Ni6NdGe4 (space group P-6m2), temperature: 1600
functional: PET-OMat
CTE anisotropy Δα (max − min over a, b and c) between 300 K and 1600 K, from MD using a universal MLIP: 9.7 ppm/°C

FeB-type TiSi (space group Pnma), temperature: 1600
functional: PET-MAD
CTE anisotropy Δα (max − min over a, b and c) between 300 K and 1600 K, from MD using a universal MLIP: 5.7 ppm/°C